Within DFT (r2SCAN), Nb5W2 (space group I4/mmm, No. 139) is found to have a width of hyperbolic range of 0.00 eV.

Cu2Si (space group P-62m, No. 189) was studied in DFT (r2SCAN), where its width of hyperbolic range equals 0.00 eV.

LaIr3Ga2 (space group P6/mmm) was studied in DFT (r2SCAN), where its width of hyperbolic range equals 0.00 eV.

ordered Ta0.75Nb0.25C (space group Cmmm, No. 65) was studied in DFT (r2SCAN), where its width of hyperbolic range equals 0.00 eV.

Within DFT (r2SCAN), hexagonal Mg2Ni is found to have a width of hyperbolic range of 0.00 eV.

CaRh3Si2 (space group Imma, No. 74) was studied in DFT (r2SCAN), where its width of hyperbolic range equals 0.00 eV.

Ni3Sn-type La3Al was studied in DFT (r2SCAN), where its width of hyperbolic range equals 0.00 eV.

Mg3Pd3Zn2 (space group Immm, No. 71) was studied in DFT (r2SCAN), where its width of hyperbolic range equals 0.00 eV.

Within DFT (r2SCAN), Ti4NiPd (space group P4/mmm, No. 123) is found to have a width of hyperbolic range of 0.00 eV.

NiPdTe (space group Pnma, No. 62) was studied in DFT (r2SCAN), where its width of hyperbolic range equals 0.00 eV.

Pt2Al (space group Pnma) was studied in DFT (r2SCAN), where its width of hyperbolic range equals 0.00 eV.

Within DFT (r2SCAN), Ta6NbRu (space group I4/mmm, No. 139) is found to have a width of hyperbolic range of 0.00 eV.

Within DFT (r2SCAN), LaIrC (space group P42/mmc, No. 131) is found to have a width of hyperbolic range of 0.00 eV.